Calculated properties

crystal  system  method  remark  contribution of the assigned motion to the band [%]
(101)-oriented alpha-cristobalite SiO2 with 4.9 Q3 Si-OH surface sites per nm²  band of the torsion of OH bonded to Si (one mode per cell) at the reacting site after the step O-HfCl(OH)2* + H2O → O-Hf(OH)3* + HCl (earlier: HfCl4 binds at O-H and loses Cl as HCl, then H2O replaces the grafted group's Cl with OH, releasing HCl (twice)), supercell cross-section 1.6 nm²  r2SCAN+rVV10  the product may have lower forms  77